First-principles data

| crystal | system | theory | remark | reaction energy (from the separated reactants to the separated products) [eV] |
|---|---|---|---|---|
| amorphous HfO₂ film surface with an areal OH density of 6.7/nm² | reaction [C4H9S]* + GaMe3 → Me* + [C4H9S]GaMe2 (GaMe3 = trimethylgallium) at a full inhibitor layer of butanethiol (bound by BuSH + OH* → C4H9S* + H2O; 3.3 per nm²), 1.19 nm² cell | HSE06-D3(BJ)//r²SCAN+rVV10 | not checked against measurements; one patch of a glass that a learned potential made | 0.90 |